First-principles data

| compound | space group | functional | formation energy [eV/atom] | measured |
|---|---|---|---|---|
| AuCdCsS2 | Cmme, orthorhombic | hybrid DFT (HSE06) | -0.82 | - |
| MgNi2Sb2Zr | P-4m2, tetragonal | DFT (PBE) | -0.62 | - |
| GeO6Rb2Te | P-31c, trigonal | r2SCAN+rVV10 | -1.67 | - |
| BeCO3 | C2221, orthorhombic | r2SCAN0 | -1.82 | BeCO3 (phase not stated): formation enthalpy = -245 kcal/mol, or -2.12 eV/atom (298.15 K) |
| As2Ge2Sn3Te5 | P3m1, trigonal | rev-vdW-DF2 | -0.14 | - |
| As4OsSn4 | P1, triclinic | DFT (r2SCAN) | -0.08 | - |
| CLYC (Cl6Cs2LiY) | - | PBE0 | -2.31 | - |
| PPbSe3 | P21/c, monoclinic | DFT (r2SCAN) | -0.42 | - |